When the C_O–Ge_Zr center in baddeleyite (ZrO2) (charge -1, spin 1/2, on the O site with 4 Zr at a mean 2.21 Å, about C1 symmetry, nucleus: Zr with 6 O at 2.05 to 2.30 Å and 1 C at 2.37 Å, 2.37 Å from the atom with the most spin) is calculated with PBEsol on HSE06 geometries (remark: this charge is never the stable one), the ⁹¹Zr quadrupole coupling constant CQ is -29.4 MHz and the Voronoi spin population of the atom is 0.060 electrons. We ran DD-PBE0 on HSE06 geometries on the Al_Zr–Ti_Hf center in HfZrO4 (Pc) (polar orthorhombic phase, Hf and Zr in alternate (001) planes, charge 0, spin 1/2, about C1 symmetry, nucleus: Zr with 7 O at 2.03 to 2.30 Å, 3.69 Å from the atom with the most spin) (remark: a lower, rearranged state exists; the sign means little, as η is near 1) and found that its ⁹¹Zr quadrupole coupling constant CQ is 20.3 MHz.